Computed values

[DFT-PBEsol] α-cristobalite SiO2(101) with 4.9 NH2 per nm², band of the antisymmetric N-H stretch of weakly hydrogen-bonded NH2 bonded to Hf and Si (one mode per cell) at the reacting site after the step N-H* + HfCl4 → N-HfCl3* + HCl, 1.6 nm² cell (remark: such values missed their lab check in r2SCAN+rVV10; one of several forms of this termination; the product may have lower forms): harmonic normal-mode frequency = 3390 cm-1